amorphous InGaZnO4 of low density (5.24 g/cm³), In atom (neighbours O at 2.08, 2.10, 2.12, 2.13 and 2.14 Å; nearest metal In at 3.23 Å; 4.66 Å from the defect) at an O vacancy (charge +1; the missing O was bonded to 2 In, 1 Ga and 1 Zn; nearest metals Ga at 1.8 Å, Zn at 2.3 Å, In at 2.4 Å, In at 3.1 Å and Ga at 3.7 Å); r²SCAN (remark: not checked against measurements; a learned potential made the glass; this method's Ga and In couplings were 30 to 70% too small in two measured radicals; the isotropic part lacks core polarization; this form is never the stable one in HSE06); isotropic ¹¹⁵In HFCC 154 MHz; smallest-magnitude eigenvalue of the In-115 hyperfine matrix 151 MHz; intermediate-magnitude principal value of the ¹¹⁵In hyperfine tensor 152 MHz; largest-magnitude eigenvalue of the In-115 hyperfine matrix 160 MHz